## CaMgO2 [Pmmn]
r²SCAN results
rms displacement at 298 K (O, a): 0.072 Å
rms displacement at 298 K (O, b): 0.084 Å
rms displacement at 298 K (O, c): 0.070 Å

## GeAs2 [Pbam]
r2SCAN+rVV10 and r2SCAN results
electron Frohlich coupling: 0.049
electron polaron binding: 1.2 meV
electron polaron mass: 0.20 m_e
hole Frohlich coupling: 0.074
hole polaron binding: 1.9 meV
hole polaron mass: 0.44 m_e